Formula & Symmetry & Case & Method & Remark & Density of states N(E) averaged over approximately E$_F$ ± 0.2 eV [states/eV per atom] \\
\hline
Al$_5$N$_2$As$_2$Sb & R3m, #160 & - & DFT-HSE06 & - & 0.047 \\
BaMgAu & P-62m & +3% uniaxial strain along [11-20] & DFT-HSE06 & doubtful: the cells may differ in a second way, such as a distortion that only some of them made, so their differences needn't come from the stated change & 0.582 \\